V on Pt(100) in pseudomorphic registry
functional: rev-vdW-DF2
remark: the same calculation in r2SCAN+rVV10 missed its lab check on wetting; the program warned about an electronic state
Eb(1 ML) = (E_slab + N E_atom − EML/slab)/N: 5.65 eV

LuPt2Si2 in I4/mmm
functional: r²SCAN with spin–orbit coupling
remark: not checked against measurements; the lattice has imaginary phonons at 295 K in one or more functionals
Sharvin conductance per unit area through the (001) plane: 0.651 ×10¹⁵ S/m²
Sharvin conductance per unit area through the (100) plane: 0.567 ×10¹⁵ S/m²
Sharvin conductance per unit area through the (110) plane: 0.569 ×10¹⁵ S/m²
Sharvin conductance per unit area through the (101) plane: 0.595 ×10¹⁵ S/m²
Sharvin conductance per unit area through the (111) plane: 0.585 ×10¹⁵ S/m²
average Sharvin conductance per unit area over all plane orientations: 0.611 ×10¹⁵ S/m²

V_O near the a-Al2O3/a-InGa3Zn2O8 interface, 0.4 Å into the amorphous Al2O3 from interface 2, total charge +1, reaction: H in the O vacancy → the vacancy + H on a nearby anion
functional: r²SCAN + transition-state theory with a kT/h prefactor
remark: one path at one site in one model; not checked against measurements
log10 of the forward rate constant (s⁻¹) from the ZPE-corrected barrier at 125 °C: -8.6
log10 of the forward rate constant (s⁻¹) from the ZPE-corrected barrier at 400 °C: 0.4

gas-phase formation of Pt(CH2CHCH2)(NH2NH) and CH3CHCH2 from Pt(CH2CHCH2)2 and N2H4 by protonolysis
functional: transition-state theory with Eckart tunneling on ωB97M-V//ωB97X-D3(BJ)
remark: this method missed its lab check on rates
decadic logarithm of the reaction rate constant in cm³ per molecule per second at 100 °C in the high-pressure limit: -23.1
decadic logarithm of the reaction rate constant in cm³ per molecule per second at 200 °C in the high-pressure limit: -21.3
decadic logarithm of the reaction rate constant in cm³ per molecule per second at 300 °C in the high-pressure limit: -20.0
decadic logarithm of the reaction rate constant in cm³ per molecule per second at 400 °C in the high-pressure limit: -19.1

single interstitial K atom in a-LaAlO3, charge +1, mean over cells
functional: DFT-r2SCAN
remark: a learned potential made the glass
Bader charge of K at the start of migration: 0.82 e
total spin magnetic moment at the initial NEB endpoint: 0 μB
dNN(K) in the initial state of migration: 2.59 Å
elastic strain energy of the glass network at the start of migration: 1.19 eV

unsupported 8-cation-layer (101) slab cleaved from ferroelectric o-ZrO2 (Pca21), polar axis c, at +3% biaxial strain, bare
functional: HSE06 on r²SCAN+rVV10 geometries
remark: not checked against measurements; it may have no barrier to the lower form; only metastable
vacuum level difference between the polar faces (positive minus negative): -0.97 eV

Al monomer on Cu(100)
functional: DFT-PBEsol
remark: the same calculation in r2SCAN+rVV10 missed its lab check on metal adatoms
adatom adsorption energy, E_ads = E(slab+atom) − E(slab) − E(atom): -3.845 eV

V_O in a Ti3AlC(001)/a-HfO2/Ti3AlC(001) stack, 1.8 Å from the electrode's outer plane at interface 1, at a site bonded to 1 Al + 2 Hf, 7.2×10¹³ per cm²
functional: DFT-HSE06
remark: one site in one model; run without spin; only its sign was checked against measurements
shift of the metal/oxide barrier for electrons (positive toward higher effective work function): -0.02 eV

tetragonal YC2 in I4/mmm, (110) top surface, current along [1-11], single crystal with fully diffuse surfaces
functional: r²SCAN + a Boltzmann size-effect model
remark: not checked against measurements; its bulk resistivity comes from a calculation that missed its lab check
thin-film resistivity at 295 K and 5 nm thickness: 19.6 uOhm cm
thin-film resistivity at 295 K and 10 nm thickness: 16.3 uOhm cm
thin-film resistivity at 295 K and 20 nm thickness: 14.7 uOhm cm

a-InGaO (In:Ga = 1:2), O atom (neighbours Ga at 1.89 Å (which has 3 O), Ga at 1.93 Å (4 O), Ga at 2.09 Å (5 O), In at 2.35 Å (6 O); 3.69 Å from the defect) at an O vacancy holding one H (charge 0; as H on metal; the missing O was bonded to 2 Ga; nearest metals Ga at 1.6 Å, Ga at 1.9 Å, Ga at 2.6 Å, In at 3.2 Å and Ga at 3.5 Å)
functional: HSE06 on r²SCAN geometries
remark: not checked against measurements; a learned potential made the glass; it may ionize in a larger cell; this form is never the stable one in HSE06
¹⁷O a_iso: -61.3 MHz
¹⁷O hyperfine tensor eigenvalue closest to zero: -50.7 MHz
¹⁷O hyperfine tensor eigenvalue of second-largest magnitude: -51.0 MHz
¹⁷O hyperfine principal value (largest in magnitude): -82.0 MHz

step in which adsorbed CHCHCHCHCCC and adsorbed O react to give adsorbed CCHCHCHCCC and adsorbed OH on Mo(110)
functional: RPBE//rev-vdW-DF2
activation energy Ea (reference: reactants adsorbed separately): 1.41 eV

rutile TiO2 with 1 Sr for Ti and 1 O vacancy in 16 formula units, lowest arrangement found, stress-free, space group Cm, the ideal rutile cell's axes a ≤ b
functional: DFT-PBEsol
remark: not checked against measurements; the rutile cell is partly reconstructed; the rutile cell can't hold a distortion that may lower it
cell length a: 4.641 Å
length of lattice vector b: 4.641 Å
unit-cell edge length c: 2.959 Å
volume per f.u.: 31.85 Å3
greatest deviation of any interaxial angle from 90°: 1.3 °

Ir(111), with a quarter layer of O in fcc hollows (2×2), C atom (bonded to 3 H and O) of intact adsorbed MeOH, coverage 0.98 per nm²
functional: r²SCAN on r²SCAN+rVV10 geometries
C Bader charge (ground state): 0.42 e
final-state Bader charge of C, including the core-hole charge: -0.64 e
extra electrons in the adsorbate's Bader volumes with the core hole relative to the ground state (overestimate of charge transfer): 0.33

amorphous In-Ga-Zn oxide (In:Ga:Zn = 1:3:6), O atom (neighbours Ga at 1.81 Å (which has 4 O), Zn at 2.03 Å (5 O), Zn at 2.03 Å (5 O), In at 2.49 Å (6 O)), defect-free, quenched sample 4, 1 eV broadening, energy scale calibrated to ZnO's measured peak
functional: LAK with a full core hole on r²SCAN geometries
remark: not checked against measurements; a learned potential made the glass
O K-edge absorption cross section at the 1st of 2 peaks: 1.06 Mb
X-ray absorption cross-section σ at the 2nd of 2 O K-edge peaks: 0.78 Mb

bare amorphous HfO2 surface, MoCl5 adsorbed on a full inhibitor layer of (dimethylamino)trimethylsilane (bound by SiMe3(NMe2) → SiC3H9* + C2H6N*; 0.8 per nm²), 1.19 nm² cell
functional: r²SCAN+rVV10
remark: not checked against measurements; includes a rearrangement of the surface; one patch of a glass that a learned potential made
molecular adsorption energy, E(surface + molecule) − E(surface) − E(molecule): -3.12 eV

amorphous SiO2 with 4.1 OH per nm², reaction O-H* + Ru(tmm)(CO)3 → O-Ru(CO)3(tmm·H)* (Ru(tmm)(CO)3 = tricarbonyl(trimethylenemethane)ruthenium) at a full inhibitor layer of trimethoxy(propyl)silane (bound by Si(nPr)(OMe)3 + H* → SiC5H13O2* + CH4O; 2.8 per nm²), less one molecule per cell,, 1.45 nm² cell
functional: ωB97M-V//r²SCAN+rVV10
remark: not checked against measurements; one patch of a glass that a learned potential made; the slab has a lower form
reaction energy to the adsorbed products, relative to the separated reactants: -0.52 eV